AgMo6Se8 Chevrel phase / r2SCAN+rVV10, from the Fermi surface / mean plasma frequency: 1.47 eV
Ra2Pt2I (P63/mmc) / r2SCAN+rVV10, from the Fermi surface / mean plasma frequency: 2.40 eV
ThPtAl (P-62m) / r2SCAN, from the Fermi surface / mean plasma frequency: 2.72 eV
Ti5CoGa4 (P4/mmm) / r2SCAN, from the Fermi surface / mean plasma frequency: 3.53 eV
TlTa2Te4 (R-3m) / r2SCAN+rVV10, from the Fermi surface / mean plasma frequency: 2.58 eV
α-ThC2 (C2/c) / r2SCAN+rVV10, from the Fermi surface / mean plasma frequency: 5.78 eV
TiGa2 (Cmmm) / r2SCAN, from the Fermi surface / mean plasma frequency: 3.78 eV
Tl5Te3 (I4/mcm) / r2SCAN+rVV10, from the Fermi surface / mean plasma frequency: 2.29 eV